Computed values

- bare Re(0001), ordered monolayer of the carboxylic acid C5H10O2 (R-COOH → RCOO* + ½ H2, R = butyl), 3.81 molecules per nm², 1 per cell: BEEF-vdW on rev-vdW-DF2 geometries (remark: not checked against measurements) ΔE_rxn per molecule (vs uncoated surface + gas, negative if favourable) -1.26 eV, bare-surface work function Φ0 5.24 eV